Calculated properties

rutile SnO2 (P42/mnm), Ge substituting for O, 6.25% Ge
functional: DFT-r2SCAN
calculated max. energy gap near EF: 0.765 eV
calculated occupied-unoccupied gap: 0.214 eV
lab value: undoped SnO2 (rutile, P42/mnm): band gap = 3.5 eV

Rh3Pb2S2 (R-3m)
functional: DFT (LDA)
DOS within ~0.4 eV of EF: 0.505 states/eV per atom

Sr₂ZrAlO₆ (No. 225), neutral V_{Sr}, 30-atom cell
functional: HISS
DOS within ~0.4 eV of EF: 0.436 states/eV per atom

Ti₂Rh (No. 139), (110)-oriented surface, 10.7 Å film
functional: OFR2
remark: doubtful: it includes the strain energy of another functional's geometry
surface energy γ: 2.3 J m⁻²

LuAlH₆ (No. 225)
functional: WC
calculated electronic band gap: 2.5 eV

CsZn4As3 (P4/mmm), neutral As vacancy (4-fold site), 32-atom cell, from the pure elements
functional: DFT-HSE06
remark: doubtful: it includes the strain energy of another functional's geometry
defect formation energy: 2.4 eV

MgLaPt₄Al₂ (No. 166), (112̄0)-oriented surface, 10.7 Å film
functional: DFT-HSE06
work function φ: 4.1 eV

ZrTa₄C₃ (No. 194), Hf_{Zr}, 16.7% Hf
functional: DFT-r2SCAN
DOS within ~0.4 eV of EF: 0.461 states/eV per atom

SrCa4O5 (C2/m), (010) surface, 3.4 Å film
functional: HISS
remark: doubtful: it includes the strain energy of another functional's geometry
surface energy γ: 1.3 J m⁻²

Nb₂RhS₆ (No. 12)
functional: r²SCAN+SOC
DOS within ~0.2 eV of EF: 0.242 states/eV per atom

TlTaF₆ (No. 166), (112̄0)-oriented surface, 11.6 Å film
functional: DFT-HSE06
calculated lowest direct bandgap: 6.204 eV

Ga₂GeO₅ (No. 15)
functional: DFT-r2SCAN
VRH shear modulus G: 70.77 GPa
VRH-averaged elastic modulus E: 187.3 GPa
VRH Poisson's ratio: 0.323
longitudinal wave velocity of the polycrystalline aggregate: 7.020 km s⁻¹
polycrystalline shear wave velocity: 3.588 km s⁻¹
Debye temperature (elastic): 537.6 K

gersdorffite (NiAsS) (No. 198)
functional: DFT (LDA)
DOS within ~0.4 eV of EF: 0.513 states/eV per atom

LaAl3O6 (C2/c), (001) surface, 10.9 Å film
functional: r²SCAN+D3(BJ)-ATM
surface energy γ: 1.9 J m⁻²

Ca2Pd4ZnSb3 (P-4m2)
functional: SCAN+rVV10
DOS within ~0.4 eV of EF: 0.408 states/eV per atom

YGe₂NbO₆ (No. 38), (010)-oriented surface, 9.3 Å film
functional: DFT-PBEsol
calculated lowest direct bandgap: 2.959 eV

Ca₅Ga (No. 123), (110)-oriented surface, 10.6 Å film
functional: optB88-vdW
remark: doubtful: it includes the strain energy of another functional's geometry
surface energy γ: 0.7 J m⁻²

Au₄AgCu₂Sn₅ (No. 156), Zn_{Au} (site 2 of 4), 1 in 12
functional: DFT-PBEsol
DOS within ~0.4 eV of EF: 0.386 states/eV per atom

TiRh₃, (111) slab, about 13 Å thick
functional: DFT-r2SCAN
work function φ: 4.7 eV

Ni₂B (No. 140), Ta_{Ni}, 1 in 16
functional: r²SCAN+rVV10
substitution energy: 0.2 eV

M'-YTaO4 (P2/c), Ag substituting for Ta, 1 in 4
functional: DFT (LDA)
remark: doubtful: it includes the strain energy of another functional's geometry
substitution energy: 13.4 eV

Fe6PdNi5 (Cmmm), (010) surface, 15.9 Å film
functional: HSE12s
work function φ: 4.2 eV

GaAl₂C (No. 194), Sn_{Al}, 1 in 36
functional: r²SCAN-L
DOS within ~0.4 eV of EF: 0.200 states/eV per atom

Hf₂Pt₃S₇Se₃, neutral V_{Se} (site 1 of 3) in a sheet, 30-atom cell
functional: HISS+SOC
calculated occupied-unoccupied gap: 1.487 eV

Ba₂CrO₃F (No. 129), (100)-oriented surface, 9.8 Å film
functional: DFT-r2SCAN
surface energy γ: 0.9 J m⁻²

Bi₂OSF₂ (No. 26), Sb_{Bi} (7-fold site), 1 in 8
functional: r²SCAN+D3(BJ)
remark: doubtful
atomic volume change ΔΩ/Ω0: 0.653 %

V₆Mo₂Mn (No. 12), (010)-oriented surface, 6.4 Å film
functional: WC
remark: doubtful: it includes the strain energy of another functional's geometry
surface energy γ: 3.1 J m⁻²

HfSbTe₄ (No. 12), nanosheet, 2 layers
functional: r²SCAN+rVV10
work function φ: 5.3 eV

Ca₄NiO₆ (No. 167)
functional: LDA+U
calculated max. energy gap near EF: 1.539 eV
calculated occupied-unoccupied gap: 1.539 eV

1T-TiTe₂, Ga_{Ti}, 1 in 9
functional: DFT-r2SCAN
DOS within ~0.4 eV of EF: 0.452 states/eV per atom

Mg₄YCu₂ (No. 166), neutral Cᵢ, 28-atom cell
functional: DFT (LDA)
DOS within ~0.4 eV of EF: 0.360 states/eV per atom

InAs (No. 136), neutral Inᵢ, 32-atom cell
functional: PBEsol+D3
calculated occupied-unoccupied gap: 0.000 eV